Computed values

a free-standing (001) film of 6 cation layers cut from polar orthorhombic (Pca21) ZrO2, polar axis c, with 1 H2O taken up on each face per 27 Å² cell, faces named by its polarization as cut by r2SCAN+rVV10 (remark: this method missed its lab check; the film left that phase as it relaxed, and what it became depends on the search; rough, as the bare film leaves this phase) → ΔE_ads per H2O vs. the bare slab (exothermic if negative) -2.047 eV
free-standing Hf0.5Zr0.5O2 slab (parent phase: tetragonal P42/nmc, orientation: (100), cation layers: 8), hkl for a 3.6 × 3.6 × 5.2 Å cell, Hf/Zr planes alternating, 1 × (O → 2 F) per face per 37 Å² by r2SCAN on r2SCAN+rVV10 geometries (remark: not checked against measurements; it may have no barrier to the lower form; rough, as the bare film leaves this phase; only metastable) → E_sub per substitution of 2 F for one O on the pristine slab, using HF and producing H2O (negative when energetically favoured) -2.429 eV
polar o-phase (Pca21) HfO2 (001) film with 6 layers of metal ions and vacuum on both sides, polar direction c, 26 Å² surface cell with 1 H⁺ attached to the negative face and 1 NH2⁻ to the positive face by PBEsol on r2SCAN+rVV10 geometries (remark: not checked against measurements; rough, as the bare film leaves this phase) → NH3 uptake energy of the bare film, normalised to the number of charge pairs placed on its faces (negative if favourable) -0.259 eV